Computed values

At the r2SCAN+rVV10 level, S at a substitutional site in trigonal Te in P3_121, no. 152 shows a closest sulfur–tellurium distance, charge state 0 of 2.46 Å and a S off-site displacement, q = 0 of 0.42 Å.